wurtzite GaN [P63mc], vacancy-Be pair (Vac_N–Be_Ga), charge +2, Cs symmetry, local vibrational mode: the 2nd highest of 5
functional: DFT (r2SCAN)
vibrational frequency in the harmonic approximation: 792 cm-1